Computed values

formula; symmetry; case; method; result
4H-germanium; -; substitutional B dopant (B_Ge) (site 2 of 2), on 1 of 32 sublattice sites; PBE; substitution energy 1.1 eV
trigonal Ga5AlN6; P31m; -; PBE; "lattice constant a 5.546 Å; lattice constant c 5.210 Å; density 5.498 g/cm³; mean distance to the nearest neighbour 1.940 Å; shortest distance between two atoms 1.905 Å"
spinel ZnCr2S4; Fd-3m; -; PBE; formation energy -0.8 eV/atom
cubic HfCo2; Fd-3m; substitutional Fe on the Co site (Fe_Co), on 1 of 16 sublattice sites; PET-OMat-S (machine-learned potential); substitution energy 0.1 eV